DFT results

According to WC, a neutral vacancy on the Se sublattice (next to 6 Pb) in Pb₃Sn₂S₃Se₂ in Cm, no. 8 (30-atom supercell, elemental reference states) (remark: doubtful: it includes the strain energy of another functional's geometry) has a formation energy of 2.3 eV.
At the mBEEF level, a neutral At vacancy in Ca2SbAt in R-3m (28-atom cell, from the pure elements) (remark: doubtful: it includes the strain energy of another functional's geometry) shows a formation energy of 3.7 eV.
At the DFT-HSE06 level, a neutral Pd vacancy in Sc3Pd2 in R-3 (30-atom cell, Sc-rich) (remark: doubtful: it includes the strain energy of another functional's geometry) shows a formation energy of 0.4 eV.
At the DFT-PBEsol level, a neutral Mo antisite on the Co site in Mo₆CoPt in P4/mmm, no. 123 (32-atom supercell, elemental reference states) shows a formation energy of 1.2 eV.
At the PET-OMat-S (machine-learned potential) level, a neutral As vacancy (site 6 of 7) in InGa6As7 in R3m (42-atom cell, from the pure elements) shows a formation energy of 2.8 eV.
According to r2SCAN+SOC, a neutral Pd vacancy (site 2 of 5) in ScPd14Au in P4/mmm (32-atom cell, from the pure elements) (remark: doubtful: it includes the strain energy of another functional's geometry) has a formation energy of 1.0 eV.
At the DFT-HSE06 level, a neutral vacancy on the Rb sublattice in RbKSb₂S₄ in C2, no. 5 (32-atom supercell, elemental reference states) (remark: doubtful: it includes the strain energy of another functional's geometry) shows a formation energy of 3.5 eV.
According to MACE-MPA-0 (machine-learned potential), a neutral vanadium antisite on the Ti site in Zr₂Ti₂VC₅ in R3̄m, no. 166 (40-atom supercell, elemental reference states) has a formation energy of 0.9 eV.
At the DFT-PBEsol level, a neutral vacancy on the In sublattice (site 2 of 3) in In₃Al₄P₆As in Cm, no. 8 (42-atom supercell, elemental reference states) (remark: doubtful) shows a formation energy of 4.1 eV.
According to PET-OMat-S (machine-learned potential), a neutral vacancy on the Ca sublattice in Sr₂CaIr in Pnma, no. 62 (32-atom supercell, elemental reference states) has a formation energy of 1.9 eV.
At the PET-OMAD-S (machine-learned potential) level, a neutral vacancy on the Se sublattice in a sheet of SnZnSeTe (36-atom supercell, elemental reference states) shows a formation energy of 2.4 eV.
At the DFT-r2SCAN level, a neutral Ge self-interstitial in BeCu₂GeTe₄ in I4̄, no. 82 (40-atom supercell, elemental reference states) shows a formation energy of 2.1 eV.
At the DFT-HSE06 level, a neutral vacancy on the N sublattice (site 5 of 5) in Nb₃Mo₃CN₅ in P3m1, no. 156 (48-atom supercell, elemental reference states) (remark: doubtful: it includes the strain energy of another functional's geometry) shows a formation energy of 2.0 eV.
According to DFT-HSE06, a neutral vacancy on the Pb sublattice in CsPbF₃ (caesium lead fluoride) in R3c, no. 161 (30-atom supercell, elemental reference states) (remark: doubtful: it includes the strain energy of another functional's geometry) has a formation energy of 4.0 eV.
According to DFT-PBEsol, a neutral Zn vacancy in B2 TiZn in Pm-3m (32-atom cell, Zn-rich) has a formation energy of 1.9 eV.
At the PET-OMAD-S (machine-learned potential) level, a neutral Cu antisite on the La site in LaCu₂GaSn in P4/nmm, no. 129 (30-atom supercell, elemental reference states) shows a formation energy of 3.4 eV.
At the r2SCAN+rVV10 level, a neutral vacancy on the Mo sublattice (next to 6 Nb and 2 Ta) in TaNb₃Mo₄ in Pmmm, no. 47 (32-atom supercell, elemental reference states) shows a formation energy of 3.4 eV.
According to DFT-r2SCAN, a neutral vacancy on the N sublattice (site 3 of 3) in HfTi₇N₄ in Imm2, no. 44 (36-atom supercell, elemental reference states) has a formation energy of 4.5 eV.
At the DFT-r2SCAN level, a neutral vacancy on the Ag sublattice in Rh₂AgZn₃ in Cmmm, no. 65 (24-atom supercell, elemental reference states) shows a formation energy of 0.4 eV.
According to OFR2, a neutral vacancy on the Ca sublattice (13-fold site) in Ca₃Mg₂Ag in P4/mmm, no. 123 (24-atom supercell, elemental reference states) (remark: doubtful: it includes the strain energy of another functional's geometry) has a formation energy of 1.1 eV.
According to r2SCAN+rVV10, a neutral vacancy on the Zr sublattice in ZrRuPdGa in I4̄m2, no. 119 (32-atom supercell, elemental reference states) has a formation energy of 3.5 eV.
According to DFT-PBEsol, neutral O at an interstitial site in TaNi₆Ga in P6̄m2, no. 187 (24-atom supercell, elemental reference states) has a formation energy of -0.3 eV.
At the r2SCAN+SOC level, a neutral Ag-on-Se antisite in Y4AgSeS2 in P2/m (32-atom cell, from the pure elements) (remark: doubtful: it includes the strain energy of another functional's geometry) shows a formation energy of 3.8 eV.
According to DFT-r2SCAN, a neutral P vacancy (site 2 of 4) in InAlPSb in Cm (32-atom cell, from the pure elements) has a formation energy of 3.6 eV.